First-principles data

compound	symmetry	system	method	shortest Pt–P bond length, q = -2 [Å]	Δr(Pt) from the lattice site, q = -2 [Å]
zinc-blende AlP	F-43m	Pt on Al's site	DFT-HSE06	2.34	0.09